First-principles data

r2SCAN with HSE06 band edges run on K2HfH6 (P-62m, no. 189), V_K center (remark: further charges may be stable) finished: transition level above valence band (+1/-1) = 1.75 eV, transition level below conduction band (+1/-1) = 3.14 eV
hybrid DFT (HSE06) run on zinc-blende MgSe (F-43m, no. 216), N_Se center (remark: further charges may be stable) finished: transition level above valence band (+3/+2) = 0.01 eV, transition level below conduction band (+3/+2) = 3.66 eV, transition level above valence band (+2/+1) = 0.11 eV, transition level below conduction band (+2/+1) = 3.56 eV, transition level above valence band (+1/0) = 0.51 eV, transition level below conduction band (+1/0) = 3.16 eV
r2SCAN+rVV10 run on KGdS2 (0001) surface (R-3m, no. 166), half a layer of K termination above S, from the bulk band edges finished: electron affinity = -0.45 eV
r2SCAN with HSE06 band edges run on BaCa(CO3)2 (P321, no. 150), Ho_Ca center (remark: 4f levels left out) finished: transition level above valence band (+1/-1) = 4.09 eV, transition level below conduction band (+1/-1) = 2.00 eV
r2SCAN on a learned potential's paths run on wurtzite BeO (P63mc), Be migration by the vacancy mechanism, charge: 2, path: the easiest finished: migration barrier = 1.39 eV
DD-RSH-CAM run on BiSb3Se6 (P21/m), Pb on Bi's site (remark: further charges may be stable) finished: transition level above valence band (+1/-1) = 0.01 eV, transition level below conduction band (+1/-1) = 0.75 eV
r2SCAN with HSE06 band edges run on BeSnAsP (I212121, no. 24), As_P center, growth conditions most conducive to defect formation finished: formation energy with Fermi level in mid gap = 0.01 eV
r2SCAN with HSE06 band edges run on La3BO3N2 (Pnma), N on B's site, in the growth that favours it most (remark: further charges may be stable) finished: formation energy with Fermi level in mid gap = 4.12 eV
r2SCAN+rVV10 with HSE06 band edges run on Sr2SnS4 (Ama2, no. 40), V_Sr center, 4b position, fractional coordinates 0.25, 0.19, 0.46, optimal growth conditions for forming the defect (remark: further charges may be stable) finished: formation energy with Fermi level at valence band top (charge +4) = 0.87 eV, formation energy with Fermi level at valence band top (charge +2) = 1.07 eV, formation energy with Fermi level at valence band top (charge 0) = 2.22 eV, formation energy with Fermi level at valence band top (charge -2) = 4.61 eV
DFT (r2SCAN) run on WMo (100) surface (Fd-3m, no. 227), half a layer of WMo termination above WMo finished: outer atoms move out from slab middle (Mo) = -0.27 Å, outer atoms move out from slab middle (W) = -0.28 Å
r2SCAN+rVV10 run on Cs2CeCl6 (10-10) surface (P-3m1, no. 164), CsCl termination above 2 Cl, from the bulk band edges finished: electron affinity = 4.95 eV
DFT (r2SCAN) run on SrO2 (10-1) surface (C2/c, no. 15), O termination above Sr, from the bulk band edges finished: electron affinity = 1.22 eV
DFT (r2SCAN) run on Ti4GeSi7 (P-1, no. 2), dilute Ga dopant (remark: it replaces Ge; with a chemical potential of 0.0 eV for the replaced atom) finished: heat of solution from its element = -0.33 eV
r2SCAN+rVV10 run on PbSe (P63mc), (10-10) surface, ending in Se over 2 Pb finished: outer atoms move out from slab middle (Se) = -0.15 Å
DFT (r2SCAN) run on V2CrGe (100) surface (P42/mmc, no. 131), Cr2Ge termination above V finished: work function = 4.59 eV
DFT (r2SCAN) run on MgPt5As (P4/mmm, no. 123), neutral V_Mg center, at the Mg-rich extreme finished: formation energy = 3.95 eV
DFT (r2SCAN) run on theta-CuAl2, dilute V dopant (remark: it replaces Al; with a chemical potential of 0.0 eV for the replaced atom) finished: heat of solution from its element = 0.29 eV
DFT (r2SCAN) run on Ga2Ge2O7 (010) surface (C2/m, no. 12), Ga termination above 2 O finished: surface energy = 0.92 J/m²
r2SCAN with HSE06 band edges run on Mg2HgS3 (Fdd2, no. 43), V_S center, 16b site (0.01, 0.08, 0.88) (remark: further charges may be stable) finished: zero phonon line (hole capture at charge -2) = 2.49 eV, relaxation energy (hole capture at charge -2) = 0.61 eV, mean phonon energy (hole capture at charge -2) = 24 meV, classical barrier to nonradiative capture (hole capture at charge -2) = 1.47 eV, emission peak if radiative (hole capture at charge -2) = 1.89 eV, emission width at 300 K (hole capture at charge -2) = 0.43 eV
hybrid DFT (HSE06) run on LuNb0.75Ta0.25O4 (C2/c), random alloy finished: theoretical band gap with spin-orbit coupling = 5.22 eV, theoretical least direct gap = 5.37 eV, theoretical gap bowing = 0.63 eV
DFT (r2SCAN) run on Ag2ZnSnS4 (I-4, no. 82), self-localized electron (remark: no self-trapped carrier was found) finished: trapping energy = 0.00 eV
DFT (r2SCAN) run on hexagonal Li3P (0001) surface (P63/mmc, no. 194), Li termination above LiP finished: tensile surface stress averaged over directions = 0.7 N/m
r2SCAN+rVV10 with HSE06 band edges run on Bi2Se2S (R3m, no. 160), F_S center, growth conditions most conducive to defect formation finished: formation energy with Fermi level at valence band top (charge +1) = -0.38 eV, formation energy with Fermi level at valence band top (charge 0) = 0.72 eV
DFT (r2SCAN) run on BaSF (11-2) surface (C2/m, no. 12), F termination above BaS finished: filled surface states above valence top = 0.36 eV, tensile surface stress averaged over directions = 0.7 N/m